Calculated properties

At the ωB97X-D3(BJ) level, gaseous InH2Cl⁻ (doublet, anion of: chlorodihydridoindium) shows a ZPE of 0.307 eV.